With HSE06-D3(BJ)//r²SCAN+rVV10, we obtain for the reaction MoF6 → MoF5* + F* on amorphous HfO2 with no terminating surface groups (lateral cell area: 1.19 nm²) (remark: not checked against measurements; one patch of a glass that a learned potential made) a reaction energy from the separated reactants to the adsorbed products, with the surface annealed of -3.59 eV.

With transition-state theory on optB88-vdW//r²SCAN+rVV10, we obtain for the reaction O-H* + MoCl5 → O-MoCl4* + HCl on amorphous Si2N2O surface model with NH2, OH and NH groups at respective areal densities of 1.7, 3.4 and 3.4 nm⁻² (surface cell area 1.18 nm², p = 10 Pa) (remark: r2SCAN+rVV10 missed its lab check on sticking probabilities; its edge-sharing tetrahedra may be unusually reactive; one patch of a glass that a learned potential made; the products lie above the transition state; the saddle may be that of another motion; the slab has a lower form) a log10 of the reverse rate constant in s⁻¹ at 250 °C of 10.6 and a decadic logarithm of the reaction probability per incident molecule at 250 °C of 0.0.

Calculations on the reaction Ru(EtCp)2 → C14H17Ru* + H* (by C-H scission, on the surface's metal atoms; Ru(EtCp)2 = bis(ethylcyclopentadienyl)ruthenium) at a full inhibitor layer of butanethiol (bound by BuSH → C4H9S* + ½ H2; 5.7 per nm²) on Ru(0001), with a quarter layer of O in hcp hollows (2×2) (1.76 nm² cell, gas at 10 Pa) with transition-state theory on r²SCAN+rVV10 (remark: not checked against measurements; from a constrained structure, not a true saddle; the final products' energy is unknown; with estimated vibrations) yield a log10 of the site-normalized net reaction rate in s⁻¹ at 150 °C, with competing channels neglected of -60.8, a log10 of the site-normalized net reaction rate in s⁻¹ at 250 °C, with competing channels neglected of -49.2 and a log10 of the site-normalized net reaction rate in s⁻¹ at 350 °C, with competing channels neglected of -41.4.

With optB88-vdW//r²SCAN+rVV10, we obtain for the reaction O-H* + MoO2(acac)2 → O-MoO2(acac)* + Hacac (MoO2(acac)2 = bis(acetylacetonato)dioxomolybdenum) at a full inhibitor layer of aniline (bound by aniline + OH* → C6H6N* + H2O; 4.5 per nm²), less one molecule per cell, on a-Al2O3 with an OH site density of 7.2 sites/nm² (lateral cell area: 1.11 nm²) (remark: not checked against measurements; a higher saddle may lie on the way; one patch of a glass that a learned potential made; the slab has a lower form; the top may be a constrained point on the way into the layer) an ETS − E(separated reactants) of 2.58 eV.

With transition-state theory on rev-vdW-DF2//r²SCAN+rVV10, we obtain for the reaction O-H* + Y(MeCp)3 → O-Y(MeCp)2* + MeCpH (Y(MeCp)3 = tris(methylcyclopentadienyl)yttrium) on a-SiO2 with an OH site density of 4.1 sites/nm² (surface cell area 1.45 nm², p = 10 Pa) (remark: this method missed its lab check on sticking probabilities; one patch of a glass that a learned potential made; the slab has a lower form) a log10 of the site-normalized net reaction rate in s⁻¹ at 150 °C, with competing channels neglected of 4.1, a log10 of the site-normalized net reaction rate in s⁻¹ at 250 °C, with competing channels neglected of 4.0, a log10 of the site-normalized net reaction rate in s⁻¹ at 350 °C, with competing channels neglected of 3.4 and a log10 of the site-normalized net reaction rate in s⁻¹ at 450 °C, with competing channels neglected of 2.7.

With transition-state theory on optB88-vdW//r²SCAN+rVV10, we obtain for the reaction [I]* + Ru(EtCp)2 → EtCp* + [I]Ru(EtCp) (Ru(EtCp)2 = bis(ethylcyclopentadienyl)ruthenium) at a full inhibitor layer of iodoethane (bound by EtI → C2H5* + I*; 1.7 per nm²) on bare TiN(100) (1.78 nm² cell, gas at 10 Pa) (remark: not checked against measurements; no saddle was found; the products lie above the transition state; with estimated vibrations) a log10 of the site-normalized net reaction rate in s⁻¹ at 150 °C, with competing channels neglected of -26.0, a log10 of the site-normalized net reaction rate in s⁻¹ at 250 °C, with competing channels neglected of -17.8 and a log10 of the site-normalized net reaction rate in s⁻¹ at 350 °C, with competing channels neglected of -12.3.

With transition-state theory on rev-vdW-DF2//r²SCAN+rVV10, we obtain for the reaction PC8H19O3* → C8H18 + PHO3* at a full inhibitor layer of octylphosphonic acid (bound by OctPO3H2 → PC8H18O3* + ½ H2; 5.4 per nm²) on clean tungsten (110) surface (lateral cell area: 1.48 nm²) (remark: r2SCAN+rVV10 missed its lab check on layers' densities and losses; faster ways of decomposing weren't searched; other bonds change too; the products may lie far above their lowest places; with estimated vibrations) a log10 of the site-normalized net reaction rate in s⁻¹ at 150 °C, with competing channels neglected of -8.1, a log10 of the site-normalized net reaction rate in s⁻¹ at 250 °C, with competing channels neglected of -4.0, a log10 of the site-normalized net reaction rate in s⁻¹ at 350 °C, with competing channels neglected of -1.2 and a log10 of the site-normalized net reaction rate in s⁻¹ at 450 °C, with competing channels neglected of 0.9.

Calculations on the reaction RuCpEt(CO)2 → Ru(C5H5)Et(CO)* + CO* (RuCpEt(CO)2 = dicarbonyl(cyclopentadienyl)(ethyl)ruthenium) at a full inhibitor layer of butanethiol (bound by BuSH → C4H9S* + ½ H2; 6.1 per nm²) on clean copper (111) surface (surface cell area 1.48 nm², p = 10 Pa) with transition-state theory on r²SCAN+rVV10 (remark: not checked against measurements; a surface atom is drawn up, over an unknown barrier; from a constrained structure, not a true saddle; its electronic state is in doubt; the final products' energy is unknown; with estimated vibrations) yield a log10 of the site-normalized net reaction rate in s⁻¹ at 150 °C, with competing channels neglected of -45.2, a log10 of the site-normalized net reaction rate in s⁻¹ at 250 °C, with competing channels neglected of -36.9 and a log10 of the site-normalized net reaction rate in s⁻¹ at 350 °C, with competing channels neglected of -31.3.